Calculations on tetragonal NaSrAg$_{2}$Te$_{4}$ (I4mm, #107) with r2SCAN+rVV10 yield a wavelength (dip in reflectance) of 550 nm and a reflectance (dip in reflectance) of 18 %. Calculations on rhombohedral PaOSBr (R3m, #160) with r2SCAN shifted to the HSE06 gap + spin-orbit coupling yield a refractive index at long wavelengths of 2.55, an electronic permittivity of 6.51, a refractive index at 589 nm of 2.85, a birefringence at long wavelengths of 0.217, a birefringence at 589 nm of 0.337 and an onset of direct absorption at 1 per μm of 2.44 eV. With DFT-r2SCAN, we obtain for monoclinic ordered Hf$_{0.5}$Zr$_{1.5}$S$_{3}$ (C2/m, #12) an absorption of a small sphere in water (400 to 700 nm) of 25 μm²/μm³ and an absorption of a small sphere in water (700 to 1350 nm) of 11 μm²/μm³. Calculations on SiBiP (Pc) with r2SCAN+rVV10 yield a mean Bader basin volume (Si) of 12.6 Å³, a mean Bader basin volume (Bi) of 33.6 Å³ and a mean Bader basin volume (P) of 28.4 Å³. Calculations on tetragonal La$_{2}$PdO$_{4}$ (P4/ncc, #130) with DFT-r2SCAN yield a nearest neighbours (Pd–O) of 2.05 Å and a nearest neighbours (La–O) of 2.42 Å. With DFT-r2SCAN, we obtain for BaPdGa (P213) an electrons per atom (filled shells, Ba 5p) of 6.0, a band centre from the Fermi level (filled shells, Ba 5p) of -13.95 eV, an electrons per atom (filled shells, Pd 4d) of 9.4, a band centre from the Fermi level (filled shells, Pd 4d) of -3.14 eV, an electrons per atom (filled shells, Ga 4s) of 1.5 and a band centre from the Fermi level (filled shells, Ga 4s) of -6.08 eV. With DFT-r2SCAN, we obtain for orthorhombic BiZnInS$_{4}$ (Imma, #74) an energy above hull of 71 meV/atom, a cohesive energy of 3.21 eV/atom, a density of 5.27 g/cm³ and a formation energy with spin-orbit coupling of -0.588 eV/atom. Calculations on IrPtZnGa (F-43m) with DFT-r2SCAN yield a states at the Fermi level per eV per atom of its element (Ir 5d) of 0.70, a states at the Fermi level per eV per atom of its element (Pt 5d) of 0.48, a states at the Fermi level per eV per atom of its element (Zn 3d) of 0.008, a states at the Fermi level per eV per atom of its element (Ga 4s) of 0.032 and a states at the Fermi level per eV per atom of its element (Ga 4p) of 0.29.